Simulation summary

NdTh5 (P4/mmm), (103) surface / DFT-r2SCAN / work function: 3.55 eV
monoclinic Cd3TeS2 (Cc) / r2SCAN+rVV10 / magnetic moment: 0.00 μB/atom
orthorhombic MoZrO4 (Cmmm) / PBEsol+DMFT at 600 K / magnetic ions' share of the states at the poorer edge of the gap by DMFT, taken as 0 if there is no gap or a wide band sets it: 0.00 %
DyThNi4 (Pmmm) / DFT-r2SCAN / states at Fermi level: 0.849 per eV per atom
orthorhombic Ni3Sc2Ge5 (Cmc21) / DFT-r2SCAN / shear modulus: 54 GPa / Young's modulus: 141 GPa
La2Rh5B4 (Fmmm), (111) surface / DFT-r2SCAN / work function: 3.15 eV
tetragonal MoZr4C4 (I4/m) / DFT-r2SCAN / magnetic moment: 0.00 μB/atom
alpha-Ge / r2SCAN+rVV10 / density: 5.34 g/cm³ / cohesive energy: 4.06 eV/atom [experimental value: density = 5.323 g/cm³ (cubic, 298 K), cohesive energy = 3.88 eV per atom (sublimation energy)]
monoclinic WLuO4 (P2/c) / r2SCAN+U / volume: 11.8 Å³/atom
orthorhombic InOF (Fddd) / DFT-r2SCAN / magnetic moment: 0.00 μB/atom
chalcopyrite GaCuTe2 (I-42d) / the relaxation of a second structure type (r2SCAN+rVV10) / calculated change of the functional's gap to the α-NaFeO2-type form: -0.79 eV / change of volume to the α-NaFeO2-type form: -17.4 %
AgGa2Te3I (Cm) / DFT-HSE06 / calculated least direct gap: 1.32 eV
NaPO3 (P-1) / DFT-r2SCAN / shear modulus: 28 GPa / Young's modulus: 70 GPa
double perovskite Ba2ScNbO6 (Fm-3m) / G0W0@r2SCAN, before the exciton / calculated band gap by G0W0, before the exciton: 4.64 eV
Sr4OCl6 (P63mc) / diffusion Monte Carlo on cohesion (with LDA's fixed nodes, against r2SCAN) / correction by diffusion Monte Carlo to the cohesive energy: -0.01 eV per atom
cubic CsSnCl3 (Pm-3m) / AFQMC on the volume (against r2SCAN+rVV10) / correction by AFQMC to the volume: 0.7 %
orthorhombic BiCaLi (Pnma) / DFT-HSE06 / formation energy: -0.93 eV/atom
Ag4HgGe2S7 (Cc) / DFT-HSE06 / calculated band gap: 1.63 eV
tetragonal InAgSiS4 (I-4) / GW (G0W0@r2SCAN) / calculated band gap: 3.23 eV
cubic PdNi7 (Fm-3m) / DFT-r2SCAN (remark: the crystal is unstable) / energy given off on taking up solid S: 1.153 eV per S atom
zircon-type ScAsO4 / DFT-r2SCAN / magnetic moment: 0.00 μB/atom
tetragonal ZrHf2N4 (I-42d) / DFT-r2SCAN / formation energy: -1.77 eV/atom
rhombohedral K2P (R-3m) / DFT-r2SCAN / magnetic moment: 0.00 μB/atom
hexagonal In2BaP2 (P63/mmc) / DD-RSH-CAM with spin-orbit coupling / calculated band gap: 0.76 eV
rhombohedral Ti4NaTe8 (R-3m) / r2SCAN+rVV10 / shear modulus: 15 GPa / Young's modulus: 38 GPa
rhombohedral BaAl2O7B2 (R32), (0001) surface plane / DFT-r2SCAN / surface energy: 0.77 J/m2
SrZrO3 (Pnma), (100) surface / DFT-r2SCAN / surface energy: 1.33 J/m2
monoclinic ZrYNaS4 (P2/m) / AFQMC on the volume (with the RPA's size correction and r2SCAN's curve) / bulk modulus by AFQMC: 31.7 GPa / volume by AFQMC: 23.62 Å³ per atom
orthorhombic TiHf2C3 (Immm), double counting: fixed, bands: r2scan, kelvin: 600 / r2SCAN+DMFT at 600 K with a fixed double counting, paramagnetic / paramagnet's gap by DMFT: 0.0 eV / mass enhancement by DMFT: 1.02 / electronic heat capacity coefficient γ by DMFT, per formula unit: 1.8 mJ/(mol K²) / lasting local moment by DMFT: 0.01 μB / instantaneous local moment by DMFT: 1.458 μB
half-Heusler PtScSb / the relaxation of a second structure type (r2SCAN) / calculated functional's gap in the ZrBeSi-type form: 0.00 eV
Ti4MoCo (Cmmm) / PBEsol+DMFT at 600 K with a fixed double counting, paramagnetic / paramagnet's gap by DMFT: 0.0 eV / mass enhancement by DMFT: 1.22 / electronic heat capacity coefficient γ by DMFT, per formula unit: 30.5 mJ/(mol K²) / largest instantaneous local moment along one axis by DMFT: 1.70 μB / paramagnet's largest lasting local moment along one axis by DMFT: 0.26 μB
rhombohedral AlMo3V4 (R3m) / DFT-r2SCAN / formation energy: -0.13 eV/atom